Q: What does PET-OMat-S (machine-learned potential) give for SnMgLi2Se2Te2 (space group C2)?
A: The formation enthalpy is -0.81 eV/atom.